1. amorphous 1:4:1 indium-gallium-zinc oxide, O atom (neighbours Ga at 1.83 Å (which has 4 O), Ga at 1.87 Å (5 O), Ga at 1.97 Å (6 O)), non-defective cell, melt-quench realization 2, spectrum broadened by 1 eV, photon energies calibrated using the experimental ZnO peak: LAK with a full core hole on r2SCAN geometries (remark: not checked against measurements; a learned potential made the glass) maximum cross-section σ_max of the 1st of 4 O K-edge absorption peaks 1.20 Mb, σ_abs at O K-edge peak 2 of 4 0.68 Mb, σ_peak (O K-edge XAS, peak 3 of 4) 0.77 Mb, O K-edge absorption cross section at the 4th of 4 peaks 0.38 Mb
2. amorphous In-Ga-O with In:Ga = 2:1, O atom (neighbours Ga at 1.85 Å (which has 4 O), In at 2.08 Å (5 O), In at 2.31 Å (5 O); 2.19 Å from the defect) at an O vacancy (charge +2; the missing O was bonded to 2 In and 2 Ga; nearest metals In at 2.1 Å, Ga at 2.2 Å, In at 2.2 Å, Ga at 2.5 Å and Ga at 3.7 Å), convolved with a 1 eV broadening function, energies calibrated on the observed peak of ZnO: LAK with a full core hole on r2SCAN geometries (remark: not checked against measurements; a learned potential made the glass) maximum cross-section σ_max of the 1st of 3 O K-edge absorption peaks 0.88 Mb, σ_abs at O K-edge peak 2 of 3 0.78 Mb, σ_peak (O K-edge XAS, peak 3 of 3) 0.37 Mb